Computed values

[r²SCAN] TiMnGa4 [P4/mmm], niobium substituting for titanium (Nb_Ti), 1/4 substitution: substitutional energy = 0.77 eV
[PBEsol] VMo2CrN4 [P-6m2], tungsten substituting for molybdenum (W_Mo), 1/8 substitution: substitutional energy = 0.37 eV